Calculated properties

electron-impact production of H⁺ from gaseous SrH with neutral Sr and 2 free electrons in the final state was studied in r2SCAN-D4//ωB97X-D3(BJ) (remark: not checked against measurements), where its thermodynamic threshold energy at 0 K equals 15.62 eV. Within ωB97M-V//ωB97X-D3(BJ), electron-attachment-induced NiPr₂ loss from gas-phase SiCl₂(NiPr₂) giving SiCl₂⁻ (remark: not checked against measurements) is found to have a thermodynamic threshold energy at 0 K of 0.96 eV. Within CCSD(T)//ωB97X-D3(BJ), electron-attachment-induced NH₂ loss from gas-phase La(NH₂)₃ giving La(NH₂)₂⁻ (remark: not checked against measurements) is found to have a thermodynamic threshold energy at 0 K of 3.19 eV. Within PBE0-D3(BJ)//ωB97X-D3(BJ), the gas-phase dissociative electron attachment e⁻ + Si(vinyl)Cl → SiCl + C2H3⁻ (remark: not checked against measurements) is found to have a thermodynamic threshold energy at 0 K of 2.98 eV. Within r2SCAN-D4//ωB97X-D3(BJ), C₂H₅⁻ formation by electron attachment to gas-phase C₂H₆ with loss of a neutral hydrogen atom (parent molecule: ethane) (remark: not checked against measurements) is found to have a thermodynamic threshold energy at 0 K of 4.48 eV. Within CCSD(T)//ωB97X-D3(BJ), gas-phase negative ion formation via e⁻ + ScCl₃(PH₃) → ScCl₂(PH₃) + Cl⁻ (remark: not checked against measurements) is found to have a thermodynamic threshold energy at 0 K of 1.98 eV. the gas-phase dissociative ionization e⁻ + Be(OH) → Be⁺ + OH + 2 e⁻ was studied in ωB97M-V//ωB97X-D3(BJ) (remark: not checked against measurements), where its thermodynamic threshold energy at 0 K equals 13.48 eV. electron-attachment-induced OH loss from gas-phase NbO₂(OH) giving NbO₂⁻ was studied in CCSD(T)//ωB97X-D3(BJ) (remark: not checked against measurements; some of this molecule's thresholds have a large triples correction), where its thermodynamic threshold energy at 0 K equals 3.08 eV. Within CCSD(T)//ωB97X-D3(BJ), the gas-phase dissociative electron attachment e⁻ + GeH3(NHMe) → GeH3⁻ + NHMe (remark: not checked against measurements) is found to have a thermodynamic threshold energy at 0 K of 1.70 eV. Within PBE0-D3(BJ)//ωB97X-D3(BJ), the gas-phase dissociative ionization e⁻ + ScCl3(SMe2) → ScCl2(SMe2) + Cl⁺ + 2 e⁻ (remark: not checked against measurements) is found to have a thermodynamic threshold energy at 0 K of 18.26 eV. Within B2GP-PLYP-D3(BJ)//ωB97X-D3(BJ), the gas-phase dissociative ionization e⁻ + Ru(allyl)Cl(CO)3 → RuCl(CO)3⁺ + allyl + 2 e⁻ (remark: not checked against measurements) is found to have a thermodynamic threshold energy at 0 K of 10.94 eV. Within ωB97M-V//ωB97X-D3(BJ), the fragmentation of gaseous SiF(NH₂)₂ into SiF(NH₂) and NH₂⁻ upon electron capture (remark: not checked against measurements) is found to have a thermodynamic threshold energy at 0 K of 1.67 eV.